short-circuited W(110)/Hf₀.₅Zr₀.₅O₂(001)/W(110) capacitor with a polar Pca2_1 film, 8 cation planes thick, ordered alloy, bcc W strained to fit the film, abrupt single-domain model, polarization counted from cubic fluorite, with Pt in place of the metal of the electrode's first plane at its top interface, at the bottom electrode by LDA on r²SCAN+rVV10 geometries (remark: the same calculation in r2SCAN+rVV10 missed its lab check; an electrode reconstructed; includes any change in the interface's bonding) → n-type Schottky barrier for P away from the electrode relative to P toward it -0.29 eV
a shorted capacitor of wurtzite AlN (0001) between Ru(0001) electrodes, 8 cation planes thick, hcp Ru strained to fit the film, abrupt single-domain model, with 1/3 H added for each outermost cation at its top interface, at the top electrode by PBEsol on r²SCAN+rVV10 geometries (remark: the same calculation in r2SCAN+rVV10 missed its lab check; sensitive to the k-mesh; includes any change in the interface's bonding) → n-type Schottky barrier for P away from the electrode relative to P toward it -0.05 eV
TiN/o-Hf₀.₅Zr₀.₅O₂/TiN stack in short circuit ((001)-oriented Pca2_1 film, Ti-terminated (111) electrodes), 8 cation planes thick, ordered alloy, rock-salt TiN strained to fit the film, abrupt single-domain model, polarization counted from cubic fluorite, with W in place of the metal of the electrode's first plane at its top interface, at the top electrode by spin-polarized r²SCAN+rVV10 on geometries relaxed without spin (remark: the same calculation in r2SCAN+rVV10 missed its lab check; includes any change in the interface's bonding) → n-type Schottky barrier for P away from the electrode relative to P toward it -0.28 eV
a shorted capacitor of wurtzite Al0.67Sc0.33N (0001) between Mo(110) electrodes, 8 cation planes thick, ordered alloy with zigzag chains of the rarer cation, bcc Mo strained to fit the film, abrupt single-domain model, with 1/3 N removed for each outermost cation at its top interface, at the bottom electrode by TASK on r²SCAN+rVV10 geometries (remark: the same calculation in r2SCAN+rVV10 missed its lab check; includes any change in the interface's bonding) → n-type Schottky barrier for P away from the electrode relative to P toward it -0.41 eV